DFT results

Formula	Space group	System	Theory	Remark	¹⁷O hyperfine coupling (Axx + Ayy + Azz)/3 [MHz]	Anisotropic ¹⁷O hyperfine coupling constant b (A∥ = a + 2b) [MHz]	CQ(¹⁷O) [MHz]	EFG asymmetry parameter η	Integrated spin magnetization in the atom's Voronoi volume [electrons]	Atomic s spin population ρs (PAW sphere) [electrons]
beta-Ga2O3	-	V_Ga–Sn_Ga center, charge 0, spin 1, on the Ga site with 4 O at a mean 1.84 Å and the Ga site with 4 O at a mean 1.84 Å, about C2h symmetry, nucleus: O with 2 Ga at 1.98 Å, with the most spin, mean of 2 alike	HSE06 hybrid DFT	-	-22.9	-67.9	-14.8	0.29	0.939	0.013
monoclinic HfO2	P21/c	Ca on Hf's site next to W on Hf's site, charge +1, spin 1/2, about C1 symmetry, nucleus: O with 2 Hf at 2.09 to 2.22 Å and 1 Ca at 2.27 Å, with the most spin	HSE06 hybrid DFT	this charge is never the stable one	-43.2	-124	-15.1	0.12	0.844	0.012